Simulation summary

Ta7Mo [I4/mmm], (100) surface, 4.6 Å film
functional: DFT-HSE06
remark: doubtful: it includes the strain energy of another functional's geometry
surface energy: 2.7 J m⁻²

PtNi₃(010) surface [C2/m], 6.5 Å thick film
functional: DFT-PBEsol
average distance from each atom to its closest neighbor: 2.422 Å
film thickness measured between the outermost atomic centers: 5.159 Å
shortest nearest-neighbor distance: 2.383 Å

3R β-CuCNS [R3m], Se substituting for S, 1 in 8
functional: DFT (LDA)
remark: doubtful: it includes the strain energy of another functional's geometry
energy of substitution: 0.9 eV

silver tetrathioarsenate(100) surface [I-42m], 14.1 Å thick film
functional: PET-OMat-S+D3(BJ) (machine-learned potential)
surface energy: 0.5 J m⁻²

Co2Ag3Cu [P3m1]
functional: SevenNet-0 (machine-learned potential)
softest optical mode frequency at q = 0 (negative if unstable): 34.48 cm^-1

ordered CuAl₀.₅In₀.₅S₂ [C2]
functional: DFT-HSE06
cell length a: 7.702 Å
lattice parameter b: 10.82 Å
c lattice constant: 5.449 Å
density ρ: 4.105 g cm⁻³
average distance from each atom to its closest neighbor: 2.312 Å
average distance d_avg from In to the 4 nearest atoms: 2.469 Å

TiAgCuAl [P4mm], (110) surface, 8.0 Å film
functional: DFT-r2SCAN
average distance from each atom to its closest neighbor: 2.593 Å
film thickness measured between the outermost atomic centers: 6.060 Å
shortest nearest-neighbor distance: 2.444 Å

V₂GaC [P6₃/mmc]
functional: DFT (LDA)
near-Fermi-level density of states (DOS, window half-width ≈ 0.4 eV): 0.581 states/eV per atom

YRu₄As₁₂ [Im-3]
functional: TPSS
computed band gap E_g: 0.0 eV

strontium titanium trioxide [R3m]
functional: DFT (LDA)
remark: doubtful
direction-averaged hole mass m_h (harmonic mean): 1.097 m0

NbVO5 [Pnma], Ge substituting for O (site 3 of 4), 1 in 20
functional: DFT-HSE06
energy of substitution: 4.7 eV

SrLaTi₂O₆ [I-42m], neutral lanthanum-on-strontium antisite defect, 40-atom simulation cell
functional: PBEsol+DMFT
largest persistent d-electron local moment in the paramagnet: 0.228 μ_B
maximum equal-time d-shell moment: 1.285 μ_B

SrScPt₂Ga₂ [P-3m1]
functional: DFT-HSE06
near-Fermi-level density of states (DOS, window half-width ≈ 0.2 eV): 0.464 states/eV per atom

ZrTi₂SiO₈(010) surface [Cmmm], 9.7 Å thick film
functional: rigid-ion Morse (force field)
surface energy: 1.8 J m⁻²

TaPd3 [Pmmn], (100) surface, 4.5 Å film
functional: DFT-PBEsol
work function Φ: 5.2 eV

Mg₂Zn₆S₂Te₅I [Cm], well-separated dopants
functional: HISS
computed energy gap between occupied and unoccupied states: 1.930 eV

AlB2-type yttrium diboride, niobium atom occupying an yttrium lattice site, 1/18 substitution
functional: r²SCAN+SOC
remark: doubtful: it includes the strain energy of another functional's geometry
energy of substitution: -0.5 eV

K₂Li₂ZrTe₄ [C2], hafnium atom occupying a zirconium lattice site, 1/4 substitution
functional: GW (G0W0@r²SCAN)
computed max. energy gap near E_F: 2.886 eV
computed energy gap between occupied and unoccupied states: 2.886 eV

Hg₆TeSSe₄ [Cm]
functional: DFT-r2SCAN
ΔE_f: -0.2 eV per atom

RhAsTe [P21/c]
functional: DFT-r2SCAN
cell length a: 6.430 Å
lattice parameter b: 6.213 Å
c lattice constant: 6.403 Å
density ρ: 8.207 g cm⁻³
average distance from each atom to its closest neighbor: 2.517 Å
lattice angle β of the conventional cell: 104.9 degrees
observed: RhAsTe (pyrite-type derivative): density = 8.66 g/cm³ (298 K, X-ray density)

TiNiSi₂(100) surface [P4/nmm], 10.7 Å thick film
functional: DFT-HSE06
near-Fermi-level density of states (DOS, window half-width ≈ 0.2 eV): 0.432 states/eV per atom

ordered Sr₀.₅Ca₀.₅AuGa(11-20) surface [P-3m1], 4.6 Å thick film
functional: r²SCAN+SOC
work function Φ: 3.3 eV

Hf₂SnSSe₅ [Cm], bismuth atom occupying a selenium lattice site (site 3 of 3), 1/30 substitution
functional: r²SCAN+rVV10
remark: doubtful: it includes the strain energy of another functional's geometry
energy of substitution: 2.0 eV

cubic barium zirconium oxide [Pm-3m], arsenic atom occupying an oxygen lattice site, 1/24 substitution
functional: OFR2
total spin moment per cell: 1 μ_B
largest atomic spin magnetic moment: 0.321 μ_B

Zr₃C₂(11-20) surface [R-3m], 9.9 Å thick film
functional: DFT-HSE06
near-Fermi-level density of states (DOS, window half-width ≈ 0.2 eV): 0.500 states/eV per atom

ordered Sr₁.₅Ca₀.₅Au₃Ag [F222]
functional: PET-OMat-S (machine-learned potential)
average volume per atom: 26 Å³/atom

cobalt monoselenide [R-3m]
functional: rVV10
near-Fermi-level density of states (DOS, window half-width ≈ 0.2 eV): 1.101 states/eV per atom
mean Fermi speed: 2.750 10⁵ m/s

NbSn₃S₈ [C2/m]
functional: optB88-vdW
near-Fermi-level density of states (DOS, window half-width ≈ 0.4 eV): 0.252 states/eV per atom

BaCo₂Ga₅(100) surface [Immm], 10.1 Å thick film
functional: DFT-HSE06
work function Φ: 4.0 eV

Cu₂HgGeSSe₃(010) surface [Cm], 4.0 Å thick film
functional: DFT-HSE06
computed band gap E_g: 2.0 eV

lithium ytterbium oxide, film, in (001) orientation,, approximately 7 Å thick
functional: DFT-HSE06
remark: doubtful; 4f levels left out
computed smallest direct gap: 4.037 eV

InGaAs2 [Pmc21]
functional: DFT-HSE06
average volume per atom: 26 Å³/atom